Calculated properties

zinc-blende GaN (F-43m) by r2SCAN -> density ρ 6.09 g/cc, energy above the convex hull of competing phases 7 meV atom⁻¹, cohesive energy 4.43 eV per atom; vs experiment: density 6.095 g/cm³ (zincblende); GaN (wurtzite, P63mc): cohesive energy 4.53 eV per atom
HfTi₂O₆ (Pbcn) by r2SCAN -> density ρ 6.52 g/cc, energy above the convex hull of competing phases 9 meV atom⁻¹, cohesive energy 7.12 eV per atom